DFT results

Formula	Space group	Method	Result
K2Zn2BiSb	P-6m2	HSE06	calculated minimum direct band gap 0.40 eV; calculated energy gap including spin-orbit interaction 0.11 eV; calculated Eg^dir (with SOC) 0.11 eV
Hf2ON2	P1	r²SCAN shifted to the HSE06 gap	589 nm refractive index along an indicatrix axis inclined at 47° to a 2.54; n (λ = 589 nm, E at 43° to b) 2.58; refractive index n for 589 nm light polarised at 35° to the c axis 2.60